First-principles data

Compound  Symmetry  Theory  Lowest zone-centre optic mode frequency (negative when imaginary) [1/cm]
AgZnCaSi2  I-4m2  PET-OMAD-S (machine-learned potential)  85.40